DFT results

With r2SCAN, we obtain for TiN on 2.2 nm HfO2 and 0.7 nm SiO2, cap plane with 3 Sc, second plane with 2 O a V_T of -0.281 V, a log₁₀(J_gate) of -2.98 A/cm², a channel charge per unit area of 14.9 10¹²/cm² and an effective metal work function of 3.93 eV.